Computed values

Q: What does DFT-PBEsol give for ordered Rb0.5Na0.5Mg0.75Zn0.25As [Fmm2, orthorhombic]?
A: The mean atomic volume is 26 Å³ per atom.

Q: What does hybrid DFT (HSE06) give for InAl3As3N [Pm, monoclinic]?
A: The mean atomic volume is 20 Å³ per atom.

Q: What does LAK give for CsK2Br3 [Immm, orthorhombic] (at 4 GPa)?
A: The mean atomic volume is 34 Å³ per atom.

Task: estimate the DFT-PBEsol result for ordered Sn0.5Ge0.4Si0.1 [Imm2, orthorhombic] (at 2 GPa).
Answer: mean atomic volume 27 Å³ per atom

Task: estimate the SevenNet-0 (machine-learned potential) result for Ag2CdGeSe2Te2 [C2].
Answer: mean atomic volume 30 Å³ per atom

Q: What does WC give for Pb3SnO6 [R-3]?
A: The mean atomic volume is 14 Å³ per atom.

Q: What does DFT (r2SCAN) give for YBiV2O8 [I-4m2]?
A: The mean atomic volume is 14 Å³ per atom.

Task: estimate the SevenNet-0 (machine-learned potential) result for Al3PAsSb [Cm].
Answer: mean atomic volume 24 Å³ per atom